DFT results

We ran PBE+D3(BJ) on HfPtS4 (P2/m) (-3.6% biaxial strain parallel to (100)) and found that its distance from S to its farthest first-shell neighbor is 2.509 Å and its (100) out-of-plane strain is 2.964 %.
When SbNiS3 (C2/m) (pressure: 1.5 GPa) is calculated with rVV10, the distance from S to its farthest first-shell neighbor is 2.564 Å and the change in cell volume is -2.340 %.
We ran r²SCAN+rVV10 on CdSn5S6 (Pm) (-1.5% biaxial strain in the (010) plane) and found that its distance from S to its farthest first-shell neighbor is 3.167 Å and its (010) out-of-plane strain is 0.864 %.
When MoSTe (Cm) (ε_[001] = +1.5%, uniaxial) is calculated with PBE+D3(BJ), the distance from S to its farthest first-shell neighbor is 2.425 Å and the ⟨ε_⊥⟩ is -0.413 %.
We ran PBE+D3(BJ) on WMo2VS8 (Pmm2) (-1.5% biaxial strain in the (100) plane) and found that its distance from S to its farthest first-shell neighbor is 2.403 Å and its (100) out-of-plane strain is 0.446 %.
We ran PBE+D3(BJ) on Mo2S3Se (C2/m) (-0.8% biaxial strain parallel to (100)) and found that its distance from S to its farthest first-shell neighbor is 2.399 Å and its (100) out-of-plane strain is 0.301 %.
We ran GGA-PBE on FeTaS4 (Cmmm) and found that its distance from S to its farthest first-shell neighbor is 2.482 Å.
We ran GGA-PBEsol on LiFeS2O8 (C2/m) (pressure: 6 GPa) and found that its distance from S to its farthest first-shell neighbor is 1.499 Å and its change in cell volume is -12.82 %.
When ZrPtS4 (P2/m) (+0.75% biaxial strain in the (100) plane) is calculated with r²SCAN+D3(BJ), the distance from S to its farthest first-shell neighbor is 2.562 Å and the (100) out-of-plane strain is -0.632 %.
We ran GGA-PBEsol on WS2 (P21/c) (remark: doubtful) and found that its distance from S to its farthest first-shell neighbor is 2.778 Å.
When Cd4S3Te (Amm2) is calculated with GGA-PBE, the distance from S to its farthest first-shell neighbor is 2.636 Å.
We ran r²SCAN+D3(BJ) on HfSn3S8 (C2/m) (+0.5% biaxial strain parallel to (100)) and found that its distance from S to its farthest first-shell neighbor is 2.593 Å and its (100) out-of-plane strain is -0.352 %.
When SnCdSSe (Pm) (+1.5% biaxial strain parallel to (001)) is calculated with rev-vdW-DF2, the distance from S to its farthest first-shell neighbor is 3.178 Å and the (001) out-of-plane strain is -0.772 %.
When RbAu3S2 (C2/m) (ε_[010] = -1.5%, uniaxial) is calculated with r²SCAN, the distance from S to its farthest first-shell neighbor is 2.319 Å and the ⟨ε_⊥⟩ is 0.189 %.
We ran r²SCAN+D3(BJ) on NbWS4 (Cm) (+2% biaxial strain parallel to (100)) and found that its distance from S to its farthest first-shell neighbor is 2.495 Å and its (100) out-of-plane strain is -0.580 %.
When Mg2Zn2S3Se (Amm2) (+2% biaxial strain parallel to (100)) is calculated with GGA-PBE, the distance from S to its farthest first-shell neighbor is 2.514 Å and the (100) out-of-plane strain is -1.417 %.
When Ta4S3Se5 (Pm) (+1% biaxial strain in the (001) plane) is calculated with PBE+D3(BJ), the distance from S to its farthest first-shell neighbor is 2.491 Å and the (001) out-of-plane strain is -0.329 %.
We ran r²SCAN on Ge2In2STe4 (Cm) (pressure: 8 GPa) and found that its distance from S to its farthest first-shell neighbor is 2.844 Å and its change in cell volume is -18.04 %.
When Mg3ZnCd2S3Se3 (Cm) (ε_[010] = +3%, uniaxial) is calculated with r²SCAN, the distance from S to its farthest first-shell neighbor is 2.599 Å and the ⟨ε_⊥⟩ is -1.063 %.
When CdSbS2Br (C2/m) (ε_[100] = +1.5%, uniaxial) is calculated with r²SCAN, the distance from S to its farthest first-shell neighbor is 3.009 Å and the ⟨ε_⊥⟩ is -0.349 %.
We ran GGA-PBEsol on Mg3Se2S (Cmc21) (+1.5% biaxial strain parallel to (010)) and found that its distance from S to its farthest first-shell neighbor is 2.470 Å and its (010) out-of-plane strain is -1.659 %.
We ran PBE+D3(BJ) on MnReS4 (P-1) (ε_[001] = -0.75%, uniaxial) and found that its distance from S to its farthest first-shell neighbor is 2.471 Å and its ⟨ε_⊥⟩ is 0.178 %.
When Hf3ZrS8 (C2/m) (+3% biaxial strain parallel to (100)) is calculated with PBE+D3(BJ), the distance from S to its farthest first-shell neighbor is 2.580 Å and the (100) out-of-plane strain is -1.285 %.
We ran rev-vdW-DF2 on FePS3 (C2/m) (-2.4% biaxial strain in the (001) plane) (remark: not the ground state) and found that its distance from S to its farthest first-shell neighbor is 2.049 Å and its (001) out-of-plane strain is 1.153 %.